{"compound": "HfSiO₄", "space_group": "I4₁/amd", "system": "nearest-neighbor F_{O}–P_{Si} pair, charge -1, spin 1/2, about C1 symmetry, nucleus: P with 3 O at 1.66 to 1.78 Å and 1 Si at 2.45 Å, part of the defect and with the most spin", "method": "DD-PBE0 on HSE06 geometries", "remark": "this charge is never the stable one", "net spin on the atom (in its Voronoi cell) [electrons]": 0.513}